First-principles data

At the r2SCAN on HSE06 geometries level, S on C's site next to Ti on Si's site in 4H-SiC (space group P63mc) (4H polytype, charge 0, spin 1, on the quasi-cubic site of C and the quasi-cubic site of Si, about C3v symmetry, nucleus: S with 3 Si at 2.16 to 2.17 Å and 1 Ti at 2.31 Å, part of the defect, 2.31 Å from the atom with the most spin) (remark: the isotropic part lacks core polarization) shows an isotropic ³³S hyperfine constant of -13.3 MHz and a ³³S axial hyperfine coupling constant b (where A∥ = a + 2b) of -0.09 MHz.